Computed values

Compound; System; Method; Remark; Result
amorphous mixed oxide of indium, gallium and zinc in the atomic proportions 4:2:3; "O atom (bonded to 1 In and 3 Zn; 2.83 Å from the defect) at an O vacancy (charge 0; the missing O was bonded to 1 In, 1 Ga and 1 Zn; nearest metals Ga at 1.5 Å, In at 1.7 Å, Zn at 2.3 Å, In at 3.2 Å and Zn at 3.4 Å)"; LAK on r2SCAN geometries; "such values missed their lab check; a learned potential made the glass"; oxygen-17 quadrupolar coupling C_Q -1.62 MHz
non-crystalline InGaZnO4 formed by cooling at 270 kelvin per picosecond; O atom (bonded to 2 In and 1 Ga at 1.82 to 2.18 Å) (the higher in coupling of 2 such), melt-quench model no. 3, without defects; HSE06 on r2SCAN geometries; "such values missed their lab check; a learned potential made the glass"; oxygen-17 quadrupolar coupling C_Q 5.57 MHz
amorphous In-Ga-Zn oxide (In:Ga:Zn = 5:1:6); O atom (bonded to 4 Zn at 1.91 to 2.34 Å), defect-free, quenched sample 1; LAK on r2SCAN geometries; "such values missed their lab check; a learned potential made the glass"; oxygen-17 quadrupolar coupling C_Q 4.21 MHz
amorphous mixed oxide of indium, gallium and zinc in the atomic proportions 5:1:3; O atom (bonded to 3 In and 1 Zn at 2.02 to 2.24 Å), melt-quench model no. 4, without defects; r²SCAN; "such values missed their lab check; a learned potential made the glass"; "oxygen-17 quadrupolar coupling C_Q 1.38 MHz; asymmetry parameter η of the electric field gradient tensor 0.85"
amorphous In-Ga-Zn oxide (In:Ga:Zn = 1:3:6); "O atom (bonded to 2 Ga and 1 Zn; 2.86 Å from the defect) at an O vacancy holding two H (charge +2; as one H on metal and a hydroxyl; the missing O was bonded to 1 In, 1 Ga and 1 Zn; nearest metals Ga at 2.1 Å, Zn at 2.5 Å, In at 2.7 Å, Zn at 3.3 Å and Ga at 3.5 Å)"; LAK on r2SCAN geometries; "such values missed their lab check; a learned potential made the glass"; oxygen-17 quadrupolar coupling C_Q 4.56 MHz
amorphous mixed oxide of indium, gallium and zinc in the atomic proportions 1:1:4; "O atom (bonded to 1 In, 1 Ga and 2 Zn; 3.93 Å from the defect) at interstitial H (charge +1; as a hydroxyl; nearest metals Zn at 2.4 Å, Ga at 2.5 Å, Zn at 2.7 Å, Zn at 2.7 Å and Zn at 2.7 Å)"; HSE06 on r2SCAN geometries; "such values missed their lab check; a learned potential made the glass; includes a lasting rearrangement of the glass"; oxygen-17 quadrupolar coupling C_Q 3.75 MHz
amorphous mixed oxide of indium, gallium and zinc in the atomic proportions 1:4:1; "O atom (bonded to 3 Ga; 3.97 Å from the defect) at interstitial H (charge +1; as a hydroxyl; nearest metals Ga at 2.3 Å, Zn at 2.5 Å, Ga at 2.5 Å, Ga at 2.5 Å and Zn at 2.8 Å)"; LAK on r2SCAN geometries; "such values missed their lab check; a learned potential made the glass"; oxygen-17 quadrupolar coupling C_Q -3.83 MHz
amorphous In-Ga oxide (In:Ga = 1:1); "O atom (bonded to 2 In and 1 Ga; to 1 In and 2 Ga without the defect; 2.51 Å from the defect) at an O vacancy holding one H (charge +1; as H on metal; the missing O was bonded to 2 In and 2 Ga; nearest metals In at 2.2 Å, Ga at 2.4 Å, Ga at 2.4 Å, In at 2.8 Å and Ga at 3.4 Å)"; HSE06 on r2SCAN geometries; "such values missed their lab check; a learned potential made the glass"; oxygen-17 quadrupolar coupling C_Q 4.57 MHz